Calculated properties

Task: estimate the r²SCAN+U result for V2Ho5O12 (P-1) (remark: 4f levels left out).
Answer: convex hull distance ΔE_hull 7 meV atom⁻¹, theoretical density 7.83 g/cm3 and net magnetisation without the 4f contribution 0.00 μB per formula unit